According to r2SCAN, In2Ga3P4Sb (space group Cm) has a direction-averaged hole mass mh (harmonic mean) of 0.168 m₀.
According to rVV10, C8H4As2 (space group P2_1/c) (at 4 gigapascals) (remark: doubtful: the cell isn't fully relaxed) has a direction-averaged hole mass mh (harmonic mean) of 0.583 m₀.
At the r2SCAN level, Lu2Bi4O9 (space group C2/m) (remark: doubtful) shows a direction-averaged hole mass mh (harmonic mean) of 2.867 m₀.
According to r2SCAN, Sc3Ag3ReSe8 (space group R-3m) has a direction-averaged hole mass mh (harmonic mean) of 0.284 m₀.
At the HLE17 level, PbCdSeTe (space group P-4m2) shows a direction-averaged hole mass mh (harmonic mean) of 0.790 m₀.
At the r2SCAN level, Al3GaSe6 (space group Cm) (+1.5% (001) biaxial strain) shows a direction-averaged hole mass mh (harmonic mean) of 0.622 m₀, a strain energy Es of 2.424 meV per atom and an average in-plane normal stress (+ tensile, − compressive) of 0.961 GPa.
According to optB88-vdW, Ca3PClBr2 (space group P4/mmm) (lattice parameters set to Ca3AsClBr2 values) has a direction-averaged hole mass mh (harmonic mean) of 0.408 m₀.
According to PBEsol, AgSc4AlSe8 (space group P-42m) (uniaxial strain ∥ [100]: -2.4%) has a direction-averaged hole mass mh (harmonic mean) of 1.073 m₀, a strain energy Es of 0.653 meV per atom and a uniaxial stress (+ tensile, − compressive) of -0.292 GPa.
At the r2SCAN level, PbCo2F6 (space group P-31m) (remark: doubtful) shows a direction-averaged hole mass mh (harmonic mean) of 3.936 m₀.
According to r2SCAN, Cd7BeS6Se2 (space group P3m1) (-2% (11-20) biaxial strain) has a direction-averaged hole mass mh (harmonic mean) of 0.480 m₀, a strain energy Es of 5.198 meV per atom and an average in-plane normal stress (+ tensile, − compressive) of -1.515 GPa.
At the r²SCAN+D4 level, C11H7N (space group P21) (+2.25% biaxial strain in the (001) plane) shows a direction-averaged hole mass mh (harmonic mean) of 3.040 m₀, a strain energy Es of 0.566 meV per atom and an average in-plane normal stress (+ tensile, − compressive) of 0.361 GPa.
According to optB88-vdW, Cs2LaYO4 (space group P2/m) has a direction-averaged hole mass mh (harmonic mean) of 1.073 m₀.